Compound; Space group; System; Theory; Shortest Ga-P distance (among the unstrained crystal's neighbours, at the highest stress) [Å]; Longest Ga-P distance (among the unstrained crystal's neighbours, at the highest stress) [Å]
cubic gallium phosphide; F4̄3m; in tension along [111], other stresses relaxed; DFT (r2SCAN); 2.38; 2.71